Within ωB97M-V/SMD//B3LYP-D4, the aqueous cleavage of the Si-Ge bond of Si(GeH3)(OH)2-GeH3 (a cluster model of SiGe) by HF with acetic acid (3 further explicit waters, etchant at 1 mol/L, its parts already together, associative path) (remark: this method missed its lab check; ωB97M-V's barriers for Ge and SiGe are far above those from measured etch rates) is found to have a gas-phase electronic term ΔE‡_gas of the Gibbs energy of activation at 25 °C of 12.5 kJ/mol, an implicit solvation term in ΔG‡ (25 °C) of -26.3 kJ/mol, a zero-point vibrational energy (ZPVE) contribution to the Gibbs energy of activation at 25 °C of 8.7 kJ/mol, a thermal enthalpy contribution to ΔG‡ at 25 °C of -1.2 kJ/mol and a −TΔS contribution to ΔG‡ at 25 °C of 58.3 kJ/mol.

Within ωB97M-V/SMD//B3LYP-D4, the aqueous cleavage of the Hf-O bond of Hf(OH)3-OAl(OH)2(H2O) (a cluster model of doped or mixed HfO2) by H3PO4 (3 further explicit waters, etchant at 1 mol/L, a path on which the metal first binds the new group) (remark: this method missed its lab check; the metal has fewer neighbors than in many solids, so may react far more easily than its film; the metal may hold too few waters; ωB97M-V's barriers on metals are below measured ones; forms with a further bridge, which can be much lower, were left out) is found to have a gas-phase electronic term ΔE‡_gas of the Gibbs energy of activation at 25 °C of 122.1 kJ/mol, an implicit solvation term in ΔG‡ (25 °C) of -48.0 kJ/mol, a zero-point vibrational energy (ZPVE) contribution to the Gibbs energy of activation at 25 °C of -8.1 kJ/mol, a thermal enthalpy contribution to ΔG‡ at 25 °C of -2.3 kJ/mol and a −TΔS contribution to ΔG‡ at 25 °C of 2.5 kJ/mol.